First-principles data

[HSE06 on r²SCAN geometries] InGaZnO₄ in the R3m structure with 6.25% Se occupancy of the O positions (dopant density 3.1×10²¹ cm⁻³), crystal with Ga and Zn in separate layers, periodic array of neutral dopants, site beside 1 Ga and 3 Zn, at the undoped r2SCAN lattice, site symmetry 3m, no spin-orbit coupling (remark: not checked against measurements; another form is close in energy, and other methods may prefer it; the valence band edge is ill-defined): theoretical mean energy of the third-lowest impurity band in the gap (above the valence band edge) = 0.790 eV, theoretical bottom of the third-lowest impurity band in the gap (above the valence band edge) = 0.540 eV, theoretical top of the third-lowest impurity band in the gap (above the valence band edge) = 0.990 eV, filling of the third-lowest impurity band in the gap = 100 %, share on Se of the third-lowest impurity band in the gap = 37 %, share on Se's neighbors of the third-lowest impurity band in the gap = 20 %
[DFT-r2SCAN] 4H polytype of SiC (P6₃mc) with indium substituted for 6.25% of its carbon atoms (3.0×10²¹ dopants per cm³), periodic array of neutral dopants, site beside 4 Si (hexagonal), at the undoped r2SCAN lattice, site symmetry 3m, no spin-orbit coupling (remark: not checked against measurements; another form is close in energy, and other methods may prefer it): theoretical mean energy of the third-lowest impurity band in the gap (above the valence band edge) = 2.47 eV, theoretical bottom of the third-lowest impurity band in the gap (above the valence band edge) = 1.97 eV, theoretical top of the third-lowest impurity band in the gap (above the valence band edge) = 3.12 eV, filling of the third-lowest impurity band in the gap = 52 %, share on In of the third-lowest impurity band in the gap = 31 %, share on In's neighbors of the third-lowest impurity band in the gap = 26 %